FeGeO₃ (Pmma) (in the CuGeO₃ lattice) was studied in r²SCAN, where its net magnetic moment μ equals 0.80 μB per atom.

Within PBEsol, CrNi₂Pd (P4/mmm) is found to have a net magnetic moment μ of 0.56 μB per atom.

MnFeSe₂ (P-4m2) was studied in HSE06, where its net magnetic moment μ equals 1.75 μB per atom.

Within SOGGA, LaCoSi (P4/nmm) is found to have a net magnetic moment μ of 0.10 μB per atom.

ordered RuNiGe₀.₅Si₀.₅ (P4mm) (in the Pt₂Ni₂GeSi lattice) was studied in rev-vdW-DF2, where its net magnetic moment μ equals 0.27 μB per atom.

MnIr₃ (P4/mmm) was studied in PBEsol (remark: not the ground state), where its net magnetic moment μ equals 0.00 μB per atom.

Within PBEsol+SOC, CaLaPrZn (I4/mmm) is found to have a net magnetic moment μ of 0.68 μB per atom.

Within N12, Cu2SnSiO6 (Pmm2) (+2.25% shear strain between [100] and [010]) (remark: not the ground state) is found to have a net magnetic moment μ of 0.20 μB per atom.

Within AM05, B2 CoZr (Pm-3m) (remark: not the ground state) is found to have a net magnetic moment μ of 0.16 μB per atom.

AgMnInTe₃ (P1) ((100)-plane biaxial strain: +3%) was studied in r²SCANh, where its net magnetic moment μ equals 0.00 μB per atom.

Hf₃Co₆AlIn₂ (Immm) was studied in PBEsol, where its net magnetic moment μ equals 0.25 μB per atom.

Within v2-sregTM, L10 MnPd (P4/mmm) (under uniaxial strain of +3% in the [001] direction) is found to have a net magnetic moment μ of 0.00 μB per atom.

AlNiP (P6₃/mmc) (in the MgNiP lattice) was studied in LDA (VWN), where its net magnetic moment μ equals 0.00 μB per atom.

VAu (P4/nmm) was studied in LDA, where its net magnetic moment μ equals 0.00 μB per atom.

Fe₄Al₃Si (P4/mmm) was studied in LDA, where its net magnetic moment μ equals 0.16 μB per atom.

NiPtF₆ (R-3) ((10-10)-plane biaxial strain: -0.75%) was studied in PBEsol, where its net magnetic moment μ equals 0.25 μB per atom. In experiments on unstrained NiPtF6 (LiSbF6 type, R-3), the saturation moment per atom is 0.136 μB (4.2 K, magnetization vs 1/H).

Heusler MnCo2Sb (Fm-3m) was studied in optB86b-vdW, where its net magnetic moment μ equals 1.50 μB per atom.

Within HSE06, VAu2 (Immm) (remark: not the ground state; doubtful: it relaxed to a cell whose proportions differ from the given one's by over 8%) is found to have a net magnetic moment μ of 0.92 μB per atom.

NiPt₅Fe₂ (I4/mmm) was studied in LDA, where its net magnetic moment μ equals 1.08 μB per atom.

Y₂CrN (R-3m) ((0001)-plane biaxial strain: +3%) was studied in HSE12s, where its net magnetic moment μ equals 0.83 μB per atom.

Within PBEsol+U, ZnCrF6 (R-3) (-1.2% uniaxial strain along [0001]) is found to have a net magnetic moment μ of 0.25 μB per atom.

Within optPBE-vdW, CoIn (Pm-3m) is found to have a net magnetic moment μ of 0.23 μB per atom.

Mn2InGa (P4/mmm) (on the lattice of Ti2InGa) was studied in MS2, where its net magnetic moment μ equals 1.75 μB per atom.

Ti3Co2PtGe3 (R32) was studied in SCAN+rVV10, where its net magnetic moment μ equals 0.26 μB per atom.